DFT results

compound & space group & case & functional & remark & isotropic hyperfine parameter a for ¹⁷O [MHz] & anisotropic ¹⁷O hyperfine coupling constant b (A∥ = a + 2b) [MHz] & e²qQ/h for ¹⁷O [MHz] & local spin population from Voronoi analysis [electrons] \\
\hline
alpha-quartz SiO2 & P3221 & Mg on Si's site next to P on Si's site, charge 0, spin 1/2, about C1 symmetry, nucleus: O with 2 Si at 1.60 to 1.62 Å, 2.57 Å from the atom with the most spin & PBEsol on HSE06 geometries & HSE06, which gave the structure, may spread the hole too far & -0.66 & -10.4 & -4.95 & 0.061 \\